Computed values

formula  space group  system  theory  remark  result  lab value
CSe2  P42/mnm  at 4 GPa  GLLB-SC  doubtful  m_h* (harmonic average over directions) 0.538 m_0  -
monoclinic BiS2  C2/m, monoclinic  -  r2SCAN  -  m_h* (harmonic average over directions) 0.333 m_0  -
monoclinic Mo7Ni  P2/m, monoclinic  -  HSE06  -  electronic DOS in a window of about ±0.2 eV centered on the Fermi energy 0.600 states/eV per atom  -
MgMn2GeO6  R3  -  r2SCAN  -  enthalpy of formation -2.23 eV/atom  -
B2 CoFe  -  +1.5% (110) biaxial strain  HSEsol  -  electronic DOS in a window of about ±0.2 eV centered on the Fermi energy 0.155 states/eV per atom; spin polarization near the Fermi level 51.00 %; maximum site-projected spin moment 3.294 μ_B  unstrained CoFe (Pm-3m): ordered moment = 2.9 μB (for Fe, ordered alloy, neutron diffraction and magnetometer)
tetragonal NaHg2GaS4  I-42m, tetragonal  +0.75% (001) biaxial strain  r2SCAN  -  m_h* (harmonic average over directions) 0.400 m_0; strain energy E_s 0.340 meV atom⁻¹; ⟨σ_∥⟩ (tension positive) 0.269 GPa  -
tetragonal TiOF2  P4/mmm, tetragonal  -  LDA  -  average volume per atom 13.6 A^3/atom  -
monoclinic BaSbO3  C2/m, monoclinic  +1.5% strain applied along the [001] axis  PBEsol  doubtful  m_h* (harmonic average over directions) 0.635 m_0  -